DFT results

[LAK on r2SCAN geometries] amorphous InGaZnO4 of low density (5.53 g/cm³), In atom (bonded to 4 O; 3.39 Å from the defect) at an O vacancy (charge 0; the missing O was bonded to 1 In, 1 Ga and 1 Zn; nearest metals Zn at 2.2 Å, In at 2.2 Å, Ga at 2.6 Å, Zn at 3.2 Å and Zn at 3.3 Å) (remark: such values missed their lab check, which had only other elements; a learned potential made the glass; it may ionize in a larger cell; the sign means little, as η is near 1): quadrupole coupling C_Q of ¹¹⁵In = -279 MHz